| Compound | Symmetry | Functional | Average electron effective mass [m₀] |
|---|---|---|---|
| O8PtSe2 | C2/m, #12 | r2SCAN+rVV10 | 2.53 |